Calculations on a free-standing (111) film of 6 cation layers cut from monoclinic (P21/c) ZrO2 (bare, doped with 2 Al for Zr and 1 O vacancy per 49 Å² cell, dopants in the second cation layer) with one-shot HSE06 on r2SCAN+rVV10 orbitals and geometries (remark: the same calculation in r2SCAN+rVV10 missed its lab check) yield an energy change on moving Al from the slab center to the given site (negative if downhill) of -0.469 eV per Al.
Calculations on an unsupported (111) nanosheet comprising 6 cationic layers of m-HfO2 (P21/c) (bare, doped with 1 Al for Hf and 1 interstitial H per 49 Å² cell, dopants in the second cation layer) with PBEsol on r2SCAN+rVV10 geometries (remark: the same calculation in r2SCAN+rVV10 missed its lab check) yield an energy change on moving Al from the slab center to the given site (negative if downhill) of -0.157 eV per Al.
Calculations on a free-standing (101) film of 6 cation layers cut from anatase (I41/amd) TiO2 (2×1 cell, bare, doped with 1 Al for Ti and 1 interstitial H per 39 Å² cell, dopants in the outermost cation layer) with LDA on r2SCAN+rVV10 geometries (remark: the same calculation in r2SCAN+rVV10 missed its lab check) yield an energy change on moving Al from the slab center to the given site (negative if downhill) of -0.349 eV per Al.